formula & space group & case & theory & result \\
\hline
MgZnO₂ & P4/nmm & 2/2 SL & PBEsol & incompressibility 173 GPa \\
HfRh2AsP & P3m1 & 1 + 1 superlattice & PBEsol & theoretical band gap 0.00 eV \\
CaPt₂BiSb & P2₁/m & - & PBEsol & formation energy per atom -0.63 eV per atom \\
Nb₃Zn & Pm3̄n & - & r²SCAN & electronic density of states near the Fermi level (within about 0.4 eV) 1.205 states/eV per atom \\
CsKBa2Sb2 & P-3m1 & 1 + 1 superlattice & TPSS & formation energy per atom -0.84 eV per atom \\
Nb₆TlIn & Pm3̄ & 1/1 SL & PBEsol & atomic volume 18.3 Å³ per atom \\
CsTmO2 & R-3m & - & r²SCAN & theoretical band gap 0.00 eV \\
Co₃Pt & P4/mmm & - & r²SCAN & formation energy per atom -0.05 eV per atom \\